* ordered Mg0.5Hg0.5Te [#160]: strained cells' levels (r2SCAN, without spin-orbit coupling) holes' deformation potential 1.8 eV
* AlCd2AgS4 [#31], temperature: 600, bands: hse06, carriers: holes, doping: 19: strained cells' levels (r2SCAN, without spin-orbit coupling) holes' deformation potential 1.4 eV
* NbSe2Br2 [#2]: strained cells' levels (r2SCAN, without spin-orbit coupling) holes' deformation potential 0.8 eV
* Al2CuAgS4 [#121]: strained cells' levels (r2SCAN, without spin-orbit coupling) holes' deformation potential 0.9 eV